Simulation summary

We ran transition-state theory on HSE06-D3(BJ)//r2SCAN+rVV10 with a CCSD(T) cluster correction on the etch step (*CH2)2(*O)SiF + H2O(g) → (*CH2)2SiF(OH) + *OH (H2O breaking the Si-O back bond; CH2 in place of two of the site's O neighbours) on α-cristobalite SiO<sub>2</sub>(101) at a single-silanol coverage of 4.9 groups/nm² (supercell cross-section 1.63 nm²) (remark: r2SCAN+rVV10 missed its lab check on barriers) and found that its log10 of the rate of crossing the barrier in s⁻¹ (from the gas at 1 Torr, per free site, 25 °C) is -22.0, its log10 of the rate of crossing the barrier in s⁻¹ (from the gas at 1 Torr, per free site, 250 °C) is -11.9, its log10 of the rate of crossing the barrier in s⁻¹ (from the gas at 1 Torr, per free site, 600 °C) is -6.4, its log10 of the rate constant of crossing the barrier in s⁻¹ (from the adsorbed state, 25 °C) is -21.6, its log10 of the rate constant of crossing the barrier in s⁻¹ (from the adsorbed state, 250 °C) is -7.4 and its log10 of the rate constant of crossing the barrier in s⁻¹ (from the adsorbed state, 600 °C) is 0.1.

When the etch step (*Si)SiBr3 + Br(g) → *Si• + SiBr4(g) (Br• breaking the last Si-Si back bond; once the site has reacted with 2 HBr) on silicon (100)-(2×1) with a single hydrogen on each dimer atom (1.18 nm^2 surface supercell) is calculated with transition-state theory on HSE06-D3(BJ)//r2SCAN+rVV10 (remark: this method missed its lab check on barriers; a barrierless path may exist; its electronic state is in doubt; semilocal DFT tends to lower or remove radicals' barriers; the path was followed in a higher electronic state; without the halogen atom's spin-orbit coupling), the log10 of the rate of crossing the barrier in s⁻¹ (from the gas at 1 Torr, per free site, 25 °C) is -4.1, the log10 of the rate of crossing the barrier in s⁻¹ (from the gas at 1 Torr, per free site, 250 °C) is -0.7 and the log10 of the rate of crossing the barrier in s⁻¹ (from the gas at 1 Torr, per free site, 600 °C) is 1.2.

We ran transition-state theory on HSE06-D3(BJ)//r2SCAN+rVV10 with a ωB97M-V cluster correction on the etch step (*Ge)(*GeH)GeF2 + HF(g) → (*GeH)GeF3 + *GeH (HF breaking the Ge-Ge back bond; once the site has reacted with 1 HF) on Ge(110), with one H on each top Ge atom (1.36 nm² cell) (remark: r2SCAN+rVV10 missed its lab check on barriers; a higher saddle may lie on the way) and found that its log10 of the rate of crossing the barrier in s⁻¹ (from the gas at 1 Torr, per free site, 25 °C) is -21.4, its log10 of the rate of crossing the barrier in s⁻¹ (from the gas at 1 Torr, per free site, 250 °C) is -11.0, its log10 of the rate of crossing the barrier in s⁻¹ (from the gas at 1 Torr, per free site, 600 °C) is -5.4, its log10 of the rate constant of crossing the barrier in s⁻¹ (from the adsorbed state, 25 °C) is -17.1, its log10 of the rate constant of crossing the barrier in s⁻¹ (from the adsorbed state, 250 °C) is -4.7 and its log10 of the rate constant of crossing the barrier in s⁻¹ (from the adsorbed state, 600 °C) is 2.0.

When the reaction N-H* + Si2H6 → N-SiH2(SiH3)* + H2 (first ligand exchange) on β-Si3N4(0001) with 6.0 NH2 and 6.0 NH per nm² (1.50 nm² cell) is calculated with transition-state theory on rev-vdW-DF2//r2SCAN+rVV10 (remark: r2SCAN+rVV10 missed its lab check on barriers), the log10 of the rate of crossing the barrier in s⁻¹ (from the gas at 1 Torr, per free site, 100 °C) is -12.0, the log10 of the rate of crossing the barrier in s⁻¹ (from the gas at 1 Torr, per free site, 200 °C) is -9.2, the log10 of the rate of crossing the barrier in s⁻¹ (from the gas at 1 Torr, per free site, 300 °C) is -7.3, the log10 of the rate of crossing the barrier in s⁻¹ (from the gas at 1 Torr, per free site, 400 °C) is -6.0, the log10 of the rate constant of crossing the barrier in s⁻¹ (from the adsorbed state, 100 °C) is -4.5 and the log10 of the rate constant of crossing the barrier in s⁻¹ (from the adsorbed state, 200 °C) is -1.1.

We ran transition-state theory on HSE06-D3(BJ)//r2SCAN+rVV10 on the etch step Cl2(g) → 2 Cl (together on the site's own Si), with the surface's Ge-Si (the named bond) and Si-Cl parted, and Ge-Cl formed (the first reaction of Cl2 near the Si-Ge back bond of (*Ge)(*Si)SiCl2; once the site has reacted with 1 Cl2) on Si<sub>0.5</sub>Ge<sub>0.5</sub>(100)-2×1 capped with one Cl per dimer atom (1.22 nm^2 surface supercell) (remark: r2SCAN+rVV10 missed its lab check on barriers; a higher saddle may lie on the way; another bond may react more easily; includes the strain of a crowded layer; one random arrangement of the alloy) and found that its log10 of the rate of crossing the barrier in s⁻¹ (from the gas at 1 Torr, per free site, 25 °C) is -9.7, its log10 of the rate of crossing the barrier in s⁻¹ (from the gas at 1 Torr, per free site, 250 °C) is -4.5, its log10 of the rate of crossing the barrier in s⁻¹ (from the gas at 1 Torr, per free site, 600 °C) is -1.6, its log10 of the rate constant of crossing the barrier in s⁻¹ (from the adsorbed state, 25 °C) is -3.5 and its log10 of the rate constant of crossing the barrier in s⁻¹ (from the adsorbed state, 250 °C) is 3.0.

We ran transition-state theory on HSE06-D3(BJ)//r2SCAN+rVV10 on the reaction N2H4(g) → NH2* + NH2* (dissociative adsorption; NH2 goes to the N atom and NH2 to the In atom) at two bonded surface atoms (bare In and bare N) on adsorbate-free InN(10-10) (periodic surface cell, 1.61 nm²) (remark: r2SCAN+rVV10 missed its lab check on barriers; a higher saddle may lie on the way) and found that its log10 of the rate of crossing the barrier in s⁻¹ (from the gas at 1 Torr, per free site, 550 °C) is -7.2, its log10 of the rate of crossing the barrier in s⁻¹ (from the gas at 1 Torr, per free site, 700 °C) is -5.3, its log10 of the rate constant of crossing the barrier in s⁻¹ (from the adsorbed state, 400 °C) is -10.8, its log10 of the rate constant of crossing the barrier in s⁻¹ (from the adsorbed state, 550 °C) is -5.8 and its log10 of the rate constant of crossing the barrier in s⁻¹ (from the adsorbed state, 700 °C) is -2.3.

We ran transition-state theory on ωB97M-V//r2SCAN+rVV10 on the ligand transfer F* + SiH4 → H* + SiH3F, which hands H to a top Ga atom (originally bonded to 3 F and 2 O) on fluorinated β-Ga2O3(010), with 11.6 F per nm² (1.37 nm² cell) (remark: r2SCAN+rVV10 missed its lab check on barriers; the surface is metastable, as it has a lower form) and found that its log10 of the rate of crossing the barrier in s⁻¹ (from the gas at 1 Torr, per free site, 150 °C) is 2.7, its log10 of the rate of crossing the barrier in s⁻¹ (from the gas at 1 Torr, per free site, 250 °C) is 2.7, its log10 of the rate of crossing the barrier in s⁻¹ (from the gas at 1 Torr, per free site, 350 °C) is 2.8, its log10 of the rate constant of crossing the barrier in s⁻¹ (from the adsorbed state, 150 °C) is 6.4, its log10 of the rate constant of crossing the barrier in s⁻¹ (from the adsorbed state, 250 °C) is 7.6 and its log10 of the rate constant of crossing the barrier in s⁻¹ (from the adsorbed state, 350 °C) is 8.4.